Simulation summary

crystal & symmetry & functional & min. S–1NN distance [angstrom] & longest center-to-vertex distance in the S coordination polyhedron [angstrom] \\
\hline
Na2Pb2S3 & C2/m & r2SCAN & 2.668 & 3.051 \\